We ran HSE06 on an O vacancy near the interface of SiO2 on the polar faces of 4H-SiC (1.7 Å into the amorphous SiO2 from interface 2, the C face, (000-1), of 4H-SiC against SiO2, at a site bonded to 2 Si) (remark: one site in one model; this method missed its lab check) and found that its defect level (+2/0) above E$_{V}$ of 4H-SiC is 0.81 eV, its E$_{C}$ − ε(+2/0) of 4H-SiC is 2.32 eV, its E(+2/0) − E$_{V}$, with E$_{V}$ of amorphous SiO$_{2}$ is 3.09 eV, its trap level (+2/0) below E$_{C}$ of a-SiO$_{2}$ is 4.38 eV, its defect level (0/-1) above E$_{V}$ of 4H-SiC is 2.48 eV and its E$_{C}$ − ε(0/-1) of 4H-SiC is 0.66 eV.